Computed values

compound  system  method  remark  result
substitutional N on the O site in amorphous In-Ga-O (In:Ga = 2:1)  site: O, original coordination: 4 In (2.08, 2.14, 2.15, 2.40 Å)  HISS  a learned potential made the glass; not checked against measurements, and a related check on crystals missed; a single hole may be bound too weakly; one site in one model  (+1/0) CTL below the CBM 1.94 eV; (0/-1) CTL below the CBM 0.87 eV; (+1/0) CTL above the VBM 1.55 eV; (0/-1) CTL above the VBM 2.62 eV
O_i in a-In-Zn-O (In:Zn = 1:5)  at a site where it rests at charge 0 as a peroxide ion, with O bonded to In at 2.16 Å, In at 2.21 Å, and O bonded to Zn at 1.97 Å, Zn at 2.00 Å  r2SCAN  a learned potential made the glass; not checked against measurements, and a related check on crystals missed; the RPA puts such levels lower in energy; one site in one model  (0/-2) CTL below the CBM 0.62 eV
F on O's site in amorphous InGaZnO4 of low density (5.53 g/cm³)  at an O site originally bonded to Ga at 1.81 Å, Zn at 1.92 Å, In at 2.13 Å  HISS  a learned potential made the glass; not checked against measurements; one site in one model  (+1/-1) CTL below the CBM -0.02 eV
N on O's site in amorphous In-Ga-Zn oxide (In:Ga:Zn = 2:2:1)  at an O site originally bonded to In at 2.10 Å, In at 2.11 Å, In at 2.16 Å, In at 2.65 Å  r2SCAN  a learned potential made the glass; not checked against measurements, and a related check on crystals missed; a single hole may be bound too weakly; one site in one model  (+1/0) CTL below the CBM 0.84 eV; (0/-1) CTL below the CBM 0.97 eV; (+1/0) CTL above the VBM 0.43 eV; (0/-1) CTL above the VBM 0.30 eV